| compound | space group | case | method | remark | result |
|---|---|---|---|---|---|
| initially clean Al(111) with 7.3 O atoms added per nm² | - | recoil ejection of O from the surface, kick along the outward normal to the O atom, which has 3 O-Al bonds to the surface and is outermost, 0.83 nm² cell at 0 K, one trajectory after a recoil of 10.56 eV | r²SCAN molecular dynamics | - | potential energy gained by the system at time 4.87 fs 1.34 eV; potential energy gained by the system at time 10.37 fs 3.98 eV; potential energy gained by the system at time 15.98 fs 5.84 eV; potential energy gained by the system at time 24.37 fs 6.97 eV; potential energy gained by the system at time 34.43 fs 7.68 eV; potential energy gained by the system at time 44.12 fs 8.14 eV |
| pristine (110) surface of rutile TiO₂ | - | ordered monolayer of the phosphonic acid C11H26NO3P (R-PO(OH)2 → RPO3H* + H*, R = 11-aminoundecyl, H* on a surface anion) | rev-vdW-DF2 | not checked against measurements; sensitive to the slab's thickness; a small difference, which magnifies errors; at one density or more, protons moved, so the layer isn't quite the equation's product | energy change per molecule added on taking the packing density from 2.61 to 3.49 per nm² (negative if energy is released) -2.8 eV |
| gas-phase protolysis MnCp2 + HI → MnCpI + CpH | - | - | r²SCAN-D4//ωB97X-D3(BJ) | the same calculation in ωB97M-V missed its lab check on transition metals' reaction enthalpies; a ground state's spin is unsure | reaction enthalpy ΔHr (298 K) -67.3 kJ mol⁻¹ |
| β-Ga2O3 | C2/m | Se on O's site, on the O site with 3 Ga neighbours at a mean 1.91 Å, net spin 1 μB at charge +3 and 0 μB at charge +2 | r2SCAN | one charge is never the lowest (negative U); such values missed their lab check | ħΩ (charge +3, +3/+2 configuration coordinate) 20 meV; ΔE_rel at q = +2, initial geometry q = +3 1.10 eV; Huang–Rhys factor for lattice relaxation after the charge-state change +3 → +2, evaluated in charge state +2 37; ħΩ (charge +2, +3/+2 configuration coordinate) 24 meV; free-to-bound emission linewidth at 0 K (electron capture in charge state +3) 0.49 eV |